Computed values

At the HISS level, the (11-20) face of RbEuS2 (R-3m, no. 166) (6.2 Å film) shows a net magnetization of 1.50 Bohr magnetons per atom.
At the LDA level, neutral Bi_Au (site 2 of 2) in Au4In10Bi (P-1, no. 2) (30-atom cell) shows a near-Fermi-level density of states (DOS, window half-width ≈ 0.4 eV) of 0.377 states/eV per atom.
According to SCAN+rVV10, the (101) face of IrPtSn4 (P4/mmm, no. 123) (7.4 Å film) has a work function Φ of 4.31 eV.
According to PBEsol, K2YScTe8 (P422) has a compression modulus of 31 GPa.
According to r2SCAN, the (110) surface of Sc4RuPd3 (P4/mmm) (9.1 Å film) has a work function Φ of 3.81 eV.
In experiments on undoped AgInS2 (chalcopyrite, I-42d), the band gap is 1.9 eV (direct, at unspecified low temperature, electroreflectance). At the HSE06 level, Pb_In in tetragonal AgInS2 (1 in 8) shows a computed largest gap near EF of 0.862 eV and a computed electronic gap between occupied and empty levels of 0.000 eV.
At the optB86b-vdW level, Be2Hf (P6/mmm, no. 191) (remark: doubtful: it includes the strain energy of another functional's geometry) shows an E_form of -0.17 eV atom⁻¹.
According to PET-OMAD-S (machine-learned potential), In7P2As2Sb3 (R3m) has a second-order elastic constant C44 of 19.73 GPa, a Poisson's ratio νH in the Hill approximation of 0.300 and a Vickers hardness HV from an empirical formula of 3.355 GPa.
According to r2SCAN, Ga7N3Sb2As2 (P1, no. 1) has an E_form of -0.19 eV atom⁻¹.
At the r²SCAN+SOC level, the (001) face of La2WN4 (Fddd, no. 70) (9.8 Å film) shows an ionization potential (IP) of 5.06 eV.
According to r2SCAN, a (101) film of MgZr2Au3 (about 12 Å thick ({301} on the underlying tetragonal axes), with Hg for the outermost Au) has a work function Φ of 3.82 eV.
According to HSE12, the (110) surface of V5Mo4Rh (P4/mmm) (6.4 Å film) (remark: doubtful: it includes the strain energy of another functional's geometry) has a surface energy σ of 3.14 J/m².
At the r2SCAN level, the (110) face of ScFeAl2 (P4/mmm, no. 123) (6.2 Å film) shows a work function Φ of 3.73 eV.
According to r²SCAN+rVV10, the (11-20) face of CsAcS2 (R3m, no. 160) (4.4 Å film) has a conduction band minimum below the vacuum level of 1.62 eV.
According to HSE06, In2Ga2STe3 (R3m) has a near-Fermi-level density of states (DOS, window half-width ≈ 0.4 eV) of 0.313 states/eV per atom.
According to PBEsol+DMFT, the (100) face of YMn2Ge2 (I4/mmm, no. 139) (5.8 Å film) has a largest long-lived d-shell local moment in the paramagnetic state of 3.023 μB and a largest instantaneous d-shell magnetic moment of 3.281 μB.